compound & case & method & remark & ΔE vs. Cl(ads) [eV] \\
\hline
atomic chlorine occupying a subsurface interstice of cobalt/silicon-terminated CoSi(100) & most stable subsurface site at depths of 2.15 to 4.3 Å, 1.3 Cl per nm² & rev-vdW-DF2 & this method missed its lab check on pure metals; metastable, as a structure with a displaced host atom lies over 1 eV lower & 9.45 \\
subsurface interstitial Cl under the Si-terminated NbSi2(10-12) surface & 1.0 Cl atoms/nm², most stable site up to 2.15 Å deep & rev-vdW-DF2 & this method missed its lab check on pure metals; a host atom moved far off its site; metastable, as a structure with a displaced host atom lies over 1 eV lower; reference state: a host atom moved far off its site & 6.52 \\